Simulation summary

R-3m Ba2NF(0001) on I4/mcm AgAuF4(112) by r2SCAN+rVV10 → work of interfacial separation 1.77 J m-2, smallest cross-interface atomic separation 2.49 angstrom, interface dipole -3.77 eV
Pnma ThS2(001) on Fdd2 Sr3P4(010) by r2SCAN+rVV10 → work of interfacial separation 1.10 J m-2, smallest cross-interface atomic separation 2.81 angstrom, interface dipole 0.865 eV
AlSb(110) (F-43m) on an AgAlSe2(101) (I-42d) substrate by r2SCAN+rVV10 → work of interfacial separation 0.811 J m-2, smallest cross-interface atomic separation 2.42 angstrom, interface dipole -0.208 eV
ZnAl2Te4(100) (I-4) on a GeO2(110) (P42/mnm) substrate by r2SCAN+rVV10 → work of interfacial separation 0.237 J m-2, smallest cross-interface atomic separation 1.82 angstrom, interface dipole -0.354 eV